DFT results

compound & space group & system & method & remark & result \\
\hline
N2 Nb1 Ru1 & I41/amd & - & DFT-PBEsol & - & ρ 9.146 g/cm^3; average distance from each atom to its closest neighbor 2.137 Å; cell length a 4.319 Å; c-axis lattice parameter 8.644 Å; mean distance between the ruthenium site and the 6 closest atoms 2.150 Å \\
Hf1 N3 Nb2 & P-3m1 & on the lattice of HfZr2N3 & DFT (LDA) & - & DOS within ~0.2 eV of EF 0.458 states/eV per atom \\
O2 S1 Se1 Sr2 & R3m & - & SevenNet-l3i5 (machine-learned potential) & - & frequency of the lowest Γ-point optical mode (negative values denote imaginary frequencies) 63.29 1/cm \\
Al2 O6 Sn1 Sr1 & R32 & - & rev-vdW-DF2+U & doubtful & hole effective mass mh* harmonically averaged over directions 2.333 m_e \\